BaSiO3 [R-3m] by SCAN => average electron effective mass 0.42 m_0
IrNi3Ge2 [P3m1] by PET-OMat-S (machine-learned potential) => polycrystalline shear modulus in the Voigt-Reuss-Hill approximation 29.16 GPa, Hill-averaged Young's modulus 82.82 GPa, single-crystal elastic constant C11 257.3 GPa, single-crystal elastic constant C12 200.3 GPa, single-crystal elastic constant C13 136.1 GPa, single-crystal elastic constant C33 176.0 GPa